According to r²SCAN+rVV10, the (110) surface plane of ZnNiTi4 (P4/mmm, tetragonal) (6.3 Å thin film) has a density of states N(E) averaged over approximately EF ± 0.2 eV of 0.766 states/eV per atom, a spin polarization near the Fermi level of 24.70 % and a largest local magnetic moment (spin contribution) of 1.154 μ_B.
According to r²SCAN, the (100) surface of WPt5 (Cmmm) (5.8 Å film) has a density of states N(E) averaged over approximately EF ± 0.2 eV of 0.907 states/eV per atom.
According to HSEsol, the (11-20) surface of YbHgSn (P63mc) (4.8 Å film) (remark: doubtful: the cells may differ in a second way, such as a distortion that only some of them made, so their differences needn't come from the stated change) has a density of states N(E) averaged over approximately EF ± 0.2 eV of 0.446 states/eV per atom.
According to HSE, the (11-20) surface plane of Ga2Pt4HfY (P-6m2, hexagonal) (10.7 Å thin film) has a density of states N(E) averaged over approximately EF ± 0.2 eV of 0.469 states/eV per atom.
At the MVS level, the (100) surface plane of Pt2LaB2C (I4/mmm, tetragonal) (9.6 Å thin film) shows a density of states N(E) averaged over approximately EF ± 0.2 eV of 0.379 states/eV per atom.
At the HSE12s level, the (010) surface of Zr3Ti2N5 (Immm) (8.9 Å film) shows a density of states N(E) averaged over approximately EF ± 0.2 eV of 0.451 states/eV per atom.
At the LDA level, the (10-10) surface plane of Pd3Ti3Ge2Si (P-62m, hexagonal) (22.6 Å thin film) shows a density of states N(E) averaged over approximately EF ± 0.2 eV of 0.736 states/eV per atom.
At the rev-vdW-DF2 level, Al2CuIr (Cmme, orthorhombic) shows a density of states N(E) averaged over approximately EF ± 0.2 eV of 0.082 states/eV per atom.
At the r²SCAN level, a (100)-oriented film of La3GeN (approximately 10 Å thick, indexed in the ordered unit cell, with Gd on the outermost La sites) shows a density of states N(E) averaged over approximately EF ± 0.2 eV of 0.652 states/eV per atom, a spin polarization near the Fermi level of 24.49 % and a largest local magnetic moment (spin contribution) of 6.964 μ_B.
At the LDA level, the (10-10) surface plane of FeSc6Se2 (P-62m, hexagonal) (19.0 Å thin film) (remark: doubtful: the cells may differ in a second way, such as a distortion that only some of them made, so their differences needn't come from the stated change) shows a density of states N(E) averaged over approximately EF ± 0.2 eV of 1.063 states/eV per atom.
According to GGA-PBEsol, the (110) surface plane of Zn2PtCo (Fm-3m, cubic) (8.3 Å thin film) has a density of states N(E) averaged over approximately EF ± 0.2 eV of 0.895 states/eV per atom and a largest local magnetic moment (spin contribution) of 1.325 μ_B.
According to WC, the (100) surface of La3CoBi (I4/mcm) (14.9 Å film) has a density of states N(E) averaged over approximately EF ± 0.2 eV of 0.775 states/eV per atom.
According to optPBE-vdW, a 2D sheet of V2MnS6 (C2/m, monoclinic) (1 monolayer) (remark: doubtful) has a density of states N(E) averaged over approximately EF ± 0.2 eV of 0.386 states/eV per atom, a spin polarization near the Fermi level of -48.84 % and a largest local magnetic moment (spin contribution) of 1.982 μ_B.
At the r²SCAN+SOC level, the (100) surface plane of Cu2HfSi2 (I4/mmm, tetragonal) (3.7 Å thin film) shows a density of states N(E) averaged over approximately EF ± 0.2 eV of 0.640 states/eV per atom.
At the HSE level, a (10-10)-oriented film of InPt2Gd (thickness: approx. 8 Å) shows a density of states N(E) averaged over approximately EF ± 0.2 eV of 0.391 states/eV per atom, a spin polarization near the Fermi level of -0.10 % and a largest local magnetic moment (spin contribution) of 7.101 μ_B.
At the r²SCAN level, the (10-10) surface of Hf3Zr3AuSb2 (P-62m) (6.7 Å film) shows a density of states N(E) averaged over approximately EF ± 0.2 eV of 1.291 states/eV per atom.